{"formula": "Mg2Cu3Ge", "sg": "R-3m", "case": "As substituting for Ge, 1 in 4", "xc": "vdW-DF-cx", "density of states within about 0.4 eV of the Fermi energy [states/eV per atom]": 0.261}
{"formula": "Cl1 I2 In1 Pb1", "case": "atomically thin sheet", "xc": "DFT-r2SCAN", "computed largest gap near EF [eV]": 2.517, "computed HOMO-LUMO energy gap ΔEHL [eV]": 2.517}
{"formula": "monoclinic Ga5 In2 P7", "sg": "Cm", "case": "Hf dopant on an In site (site 2 of 2), substituted fraction x = 1/4", "xc": "HISS", "remark": "doubtful", "total spin magnetic moment of the cell [μ_B]": 0.500, "maximum site-projected spin moment [μ_B]": 0.145}
{"formula": "ScV2", "sg": "I4/mmm", "case": "(110) surface, 9.0 Å film", "xc": "rev-vdW-DF2", "density of states within about 0.2 eV of the Fermi energy [states/eV per atom]": 1.300}